* SiHCl* dissociation to SiH* and Cl* on Mo/Si-terminated t-MoSi<sub>2</sub>(110): harmonic transition-state theory on optB88-vdW//rev-vdW-DF2 (remark: the same calculation in rev-vdW-DF2 missed its lab check on barriers) log10 k<sub>fwd</sub> (s⁻¹) at 200 °C 11.9, log10 k<sub>fwd</sub> (s⁻¹) at 300 °C 12.1, log10 k<sub>fwd</sub> (s⁻¹) at 400 °C 12.2, log10(k<sub>rev</sub>/s⁻¹) at 300 °C, per site at unit coverages 8.5
* a-In–Ga–Zn–O with cation ratio In:Ga:Zn = 5:1:3, O atom (bonded to 2 In and 2 Zn; 3.66 Å from the defect) at interstitial H (charge +1; as a hydroxyl; nearest metals Zn at 2.4 Å, In at 2.7 Å, Ga at 2.8 Å, In at 2.8 Å and Zn at 3.0 Å): LAK on r²SCAN geometries (remark: such values missed their lab check; a learned potential made the glass) ¹⁷O quadrupolar coupling constant C_Q 3.64 MHz
* MgCp2 adsorbed on bare Ir(111), molecular adsorption, coverage 0.98 nm⁻²: rev-vdW-DF2 (remark: the same calculation in r2SCAN+rVV10 missed its lab check; partly dissociated, with a bond stretched by over 18%) ΔE<sub>ads</sub> (negative means binding) -1.83 eV
* fluorine-on-oxygen substitutional defect in InGaZnO<sub>4</sub> (amorphous, 3 K/ps cooling), at the position of a host O atom formerly bound to In (2.06 Å), In (2.09 Å) and In (2.10 Å): HSE06 (remark: a learned potential made the glass; not checked against measurements; one site in one model) transition level (-1/+1) below E<sub>c</sub> -0.31 eV
* diamond cubic Si [#227], F<sub>i</sub> defect, defects of charge -1, ignoring scattering from mobile carriers: HSE06 (partly with r²SCAN force constants) + T-matrix and Boltzmann transport (remark: the same calculation in r2SCAN missed its lab check on dopants that give free carriers) κ<sub>L</sub> at room temperature with 1 × 10¹⁷ defects/cm³ 174 W/mK, κ<sub>L</sub> at room temperature with 1 × 10¹⁸ defects/cm³ 171 W/mK, phonon contribution to the thermal conductivity at room temperature with 1 × 10¹⁹ defects per cm³ 157 W/mK, κ<sub>L</sub> at room temperature with 1 × 10²⁰ defects/cm³ 112 W/mK, lattice thermal conductivity at room temperature for a defect concentration of 1 × 10²¹ cm⁻³ 59.6 W/mK
* amorphous In-Ga-Zn oxide (In:Ga:Zn = 4:2:3), Ga atom (bonded to 4 O at 1.81 to 1.92 Å), defect-free, quenched sample 3: r²SCAN with semicore states (remark: such values missed their lab check; a learned potential made the glass) ⁷¹Ga NMR quadrupolar coupling parameter C_Q 18.0 MHz
* 4H-SiC [#186], Ir<sub>i</sub> defect, total magnetic moment 1 μB for q = 0 and 0 μB for q = -1: DD-r²SCAN + one-dimensional multiphonon theory with HSE06 coupling (remark: from an extrapolated curve; other routes probably dominate; such values missed their lab check badly, and real capture can be far faster) hole capture cross-section σ<sub>p</sub> at room temperature via direct multiphonon emission, defect charge q = -1 before capture 5.7e-24 cm²
* free-standing cubic (P-43m) ZrO<sub>2</sub>(111) slab with 4 cation layers, clean slab with symmetry constraints: r²SCAN+rVV10 (remark: not checked against measurements; keeps its phase only while its symmetry is held) mean cation–O bond length for 3-coordinate O on the higher-vacuum-level side 2.23 Å, mean Bader charge on O atoms coordinated to 3 cations on the higher-vacuum-level face -1.35 e, mean cation–O bond length for 4-coordinate O on the higher-vacuum-level side 2.20 Å, mean Bader charge on O atoms coordinated to 4 cations on the higher-vacuum-level face -1.34 e
* adsorbate-free m-HfO<sub>2</sub>(-111), etch step CH3F(g) → CH3 (on 1 O) + F (on 1 Hf) (CH3F breaking its C-F bond), 1.31 nm² slab cell: HSE06-D3(BJ)//r²SCAN+rVV10 (remark: not checked against measurements) adsorption energy E<sub>ads</sub> prior to reaction, with negative values for exothermic adsorption -0.70 eV, E(product) − E(separated reactants) -2.03 eV
* H<sub>2</sub>O* → OH* + H* on Mo(110) already carrying 15.2 × 10¹⁴ O adatoms/cm², slab cell with a surface area of 1.12 nm²: harmonic transition-state theory on RPBE//rev-vdW-DF2 (remark: the surface itself rearranges; the barrier may be too high, as the path starts above the reactants' lowest state; the layer rearranges into a higher form than its reference, and a lower one may exist) log10 k<sub>fwd</sub> (s⁻¹) at 200 °C -29.3, log10 k<sub>fwd</sub> (s⁻¹) at 300 °C -22.1, log10 k<sub>fwd</sub> (s⁻¹) at 400 °C -17.0, log10(k<sub>rev</sub>/s⁻¹) at 300 °C, per site at unit coverages -13.4
* aqueous-phase W–O bond scission in the WO<sub>3</sub> cluster model WO<sub>2</sub>(OH)-OWO<sub>2</sub>OH by HO<sub>2</sub>⁻ without O–O cleavage in the anion, extra explicit waters: 3, etchant: 1 M, path: new group binds to the metal first: ωB97M-V/SMD//B3LYP-D4 (remark: this method missed its lab check; in ωB97M-V/SMD it lies below a neighboring minimum, so is no barrier from that side; includes the metal's uptake of water; the metal may hold too few waters; forms with a further bridge, which can be much lower, were left out) G<sub>rel</sub> of the 2nd TS (H transfer, 25 °C, reference: reactants at infinite separation) -80.1 kJ mol⁻¹, ΔG(TS3, W–O cleavage) vs. separated reactants at 25 °C -62.1 kJ mol⁻¹
* an adlayer of N(CH3)2 on Al/Rh-terminated RhAl(110), 1.01 nm² cell: rev-vdW-DF2 (remark: not checked against measurements) mean energy of formation per adspecies at a surface density of 1.0 nm⁻², relative to CH<sub>4</sub>(g), NH<sub>3</sub>(g) and H<sub>2</sub>(g) 1.35 eV, mean energy of formation per adspecies at a surface density of 2.0 nm⁻², relative to CH<sub>4</sub>(g), NH<sub>3</sub>(g) and H<sub>2</sub>(g) 1.30 eV, mean energy of formation per adspecies at a surface density of 3.0 nm⁻², relative to CH<sub>4</sub>(g), NH<sub>3</sub>(g) and H<sub>2</sub>(g) 1.33 eV, mean energy of formation per adspecies at a surface density of 4.0 nm⁻², relative to CH<sub>4</sub>(g), NH<sub>3</sub>(g) and H<sub>2</sub>(g) 1.31 eV, mean energy of formation per adspecies at a surface density of 4.9 nm⁻², relative to CH<sub>4</sub>(g), NH<sub>3</sub>(g) and H<sub>2</sub>(g) 1.67 eV, mean energy of formation per adspecies at a surface density of 5.9 nm⁻², relative to CH<sub>4</sub>(g), NH<sub>3</sub>(g) and H<sub>2</sub>(g) 1.99 eV
* bare TiN(100), reaction RuO4 → RuO3* + O* at a full inhibitor layer of butylamine (bound by BuNH2 → C4H10N* + ½ H2; 5.6 per nm²), 1.78 nm² cell, gas at 10 Pa: transition-state theory on rev-vdW-DF2//r²SCAN+rVV10 (remark: not checked against measurements; an unconfirmed saddle; its electronic state is in doubt; other bonds change too; the inhibitors move aside, over an unknown barrier; with estimated vibrations) log k<sub>b</sub> (base 10, backward reaction, s⁻¹) at 250 °C 11.7, log10 of the reactive sticking probability at 250 °C 0.0
* gaseous CF2ClI, name: chlorodifluoroiodomethane: ωB97X-D3(BJ) Hirshfeld charge of the carbon atom 0.12 e, Hirshfeld atomic charge of each F -0.07 e, Hirshfeld charge of the chlorine atom -0.02 e, Hirshfeld charge of the iodine atom 0.04 e
* cyclo-CCHCH<sub>2</sub>CH(O)CHCH adsorption structure on Ru(10-15): RPBE//rev-vdW-DF2 (remark: the same calculation in rev-vdW-DF2 missed its lab check) formation energy (gas-phase references: H<sub>2</sub>O, CH<sub>4</sub>, H<sub>2</sub>) 7.85 eV
* a-In-Zn-O (cation ratio In:Zn = 5:1), O atom (bonded to 3 In and 1 Zn; 2.71 Å from the defect) at an O vacancy holding two H (charge 0; as two H on metals; the missing O was bonded to 3 In; nearest metals In at 2.0 Å, In at 2.1 Å, In at 2.3 Å, In at 2.8 Å and In at 3.3 Å): r²SCAN (remark: not checked against measurements; a learned potential made the glass; with the core hole its sign may differ) O 1s binding energy shift without final-state effects, relative to the O average in the defect-free film 0.47 eV, initial-state oxygen 1s core-electron binding energy minus that of the same atom without the defect 0.16 eV